FeB-type TiSi, uniaxially strained by -1.2% along [100] | WC | computed band gap 0.0 eV; vs measured: unstrained TiSi (Pnma): band gap 0 eV (metallic, no gap)
ordered Sc₀.₅Al₀.₅N [C2/m, no. 12] | DFT (r2SCAN) | density 4.193 g/cc | mean nearest-neighbour distance 2.042 Å | lattice constant a 10.08 Å | unit cell dimension b 3.059 Å | cell length c 8.482 Å | ∠(a, c) of the conventional cell 114.7 degrees
ordered Hf₀.₅Zr₀.₅Cl₄ [P2, no. 3], biaxial ε∥ = -0.75%, (001) plane | PET-OMAD-S+D3(BJ) (machine-learned potential) | strain energy Es 0.348 meV per atom | mean in-plane stress σ∥ (positive = tensile) -0.307 GPa
Sc₂CdO₄ [I4̄, no. 82] | SevenNet-l3i5 (machine-learned potential) | formation energy per atom -2.6 eV atom⁻¹
GaInNSb [P4/mmm] | DFT (PBEsol) | average volume per atom 18 Å³ per atom
ordered W₀.₅Mo₀.₅Te₂ [P6̄m2, no. 187] | PW91 (remark: doubtful: it includes the strain energy of another functional's geometry) | formation energy per atom -0.2 eV atom⁻¹
WTiSi₄ [Amm2, no. 38], +1.6% biaxial strain parallel to (001), zero out-of-plane strain | DFT (PBE) | density of states within about 0.2 eV of the Fermi energy 0.553 states/eV per atom | strain energy Es 7.618 meV per atom | mean in-plane stress σ∥ (positive = tensile) 5.509 GPa
ordered Hf₀.₅Ti₀.₅Ge [Amm2, no. 38], biaxial ε∥ = +3%, (001) plane | DFT (PBEsol) | lattice constant a 7.684 Å | unit cell dimension b 3.913 Å | cell length c 4.579 Å | density 8.964 g/cc | mean nearest-neighbour distance 2.712 Å | shortest bond length from Ti to its first coordination sphere 2.679 Å